Ba2GaAl (R3m) by TM (remark: doubtful) -> electronic DOS in a window of about ±0.2 eV centered on the Fermi energy 0.676 states/eV per atom, mean Fermi speed 2.395 10⁵ m/s
NaLaZr2O6 (R3) by DFT-r2SCAN -> theoretical lowest direct bandgap 4.531 eV
RhZn2Ga (P2_1/m), (001) biaxial strain, ε = -0.5% by DFT-PBEsol -> electronic DOS in a window of about ±0.2 eV centered on the Fermi energy 0.385 states/eV per atom, strain energy per atom 0.680 meV/atom, mean in-plane normal stress in the tension-positive convention -1.269 GPa
Fe5Sn (P4/mmm) by r2SCAN+rVV10 -> magnetic moment per atom 2.21 μB/atom
Hf2NbGa2 (P4/mbm), fixed Ta2NbGa2 cell by LAK -> electronic DOS in a window of about ±0.2 eV centered on the Fermi energy 0.680 states/eV per atom
TaPtCoZn (F-43m) by DFT-PBEsol (remark: not the ground state) -> calculated density 14.68 g cm⁻³, mean nearest-neighbour (NN) spacing 2.639 angstrom, length of lattice vector a 6.095 angstrom, ⟨dNN⟩ (Pt site, 8-fold coordination) 2.639 angstrom
Nb11Ta (Cmmm) by PET-OMat-S (machine-learned potential) -> average volume per atom 18.3 A^3/atom
monoclinic Cu2SiS3, shear strain of +5.4% between the [100] and [010] directions by DFT-PBEsol -> effective mass of electrons 0.21 m0
cubic NpPd3 by DFT (LDA) -> electronic DOS in a window of about ±0.4 eV centered on the Fermi energy 2.095 states/eV per atom, largest atomic spin magnetic moment 3.167 μB; vs observed: ordered moment = 2 μB (AuCu3 type, for Np, neutron diffraction or Mössbauer)
VSnS2Se2 (Pm), (100) biaxial strain, ε = +1.5% by rev-vdW-DF2 -> electronic DOS in a window of about ±0.2 eV centered on the Fermi energy 0.470 states/eV per atom, spin polarisation of the electronic states near the Fermi level 31.11 %, largest atomic spin magnetic moment 0.669 μB, strain energy per atom 3.430 meV/atom, mean in-plane normal stress in the tension-positive convention 1.682 GPa
TiTaRe2Mo2 (Imm2) by MS-PBEl -> electronic DOS in a window of about ±0.2 eV centered on the Fermi energy 1.084 states/eV per atom
Cs3MnCl5 (I4/mcm) by r2SCAN+rVV10 -> magnetic moment per atom 0.56 μB/atom
Cu2STe (I-42d) by DFT-r2SCAN -> elastic modulus C33 86.78 GPa, elastic modulus C44 18.17 GPa, Poisson's ratio (Voigt–Reuss–Hill average) 0.429, polycrystalline longitudinal elastic wave velocity vl 3.983 km s⁻¹, polycrystalline transverse sound velocity 1.405 km s⁻¹, Debye temperature from elastic constants 173.1 K
Ga3In4As4Sb3 (R3m) by DFT-r2SCAN -> length of lattice vector a 4.330 angstrom, lattice parameter c 74.17 angstrom, calculated density 5.517 g cm⁻³, mean nearest-neighbour (NN) spacing 2.568 angstrom, shortest Sb–X distance (X in the first shell) 2.653 angstrom, maximum first-shell Sb–neighbour separation r_max 2.838 angstrom
BaSrLa2N2O2 (R3m), R3m order with 30% unlike pairs by SevenNet-l3i5 (machine-learned potential) -> energy per atom referenced to the R3m-ordered phase with 40% unlike pairs 29.75 meV/atom
neon (Im-3m), at 2 gigapascals by r2SCAN+D3(BJ) (remark: doubtful) -> reciprocal of the direction-averaged inverse hole effective mass 4.053 m0
GaLuO3 (P2/m) by SevenNet-0+D3(BJ) (machine-learned potential) -> enthalpy of formation -2.53 eV per atom
Ir2CoPtSi2 (P3m1) by DFT-HSE06 -> magnetic moment per atom 0.33 μB/atom
ScGeBiTe4, 2D sheet by vdW-DF2 -> theoretical band gap 0.86 eV
PtNi3Ge4 (Pm), uniaxial strain ε = +3% along [010] by DFT-PBEsol -> average volume per atom 14.0 A^3/atom
KGdTe2 (R-3m), +1% uniaxial strain along [1-100] by DFT-HSE06 (remark: doubtful: the differences between the cells may be largely numerical noise or rounding) -> theoretical band gap 1.66 eV
ilmenite-type ZnGeO3 (R-3) by DFT-r2SCAN -> effective mass of electrons 0.25 m0
Mg3ZnN2O (P4/mmm) by AFQMC -> E_coh per atom 3.883 eV per atom
Hf3Co2Pd2Si5 (Pmm2) by DFT-PBEsol -> average volume per atom 16.1 A^3/atom